Calculated properties

* reaction CH3C(O)CHCCHC* + O* → CH2C(O)CHCCHC* + OH* on the Ru(0001) surface: rev-vdW-DF2 (remark: not checked against measurements) ΔEr (each adsorbed species calculated separately) 0.38 eV
* the reaction CH3C(O)2CC(C)O* → CH3C(O)O* + CC(C)O* on Mo(110): RPBE//rev-vdW-DF2 (remark: not checked against measurements) ΔEr (each adsorbed species calculated separately) -0.05 eV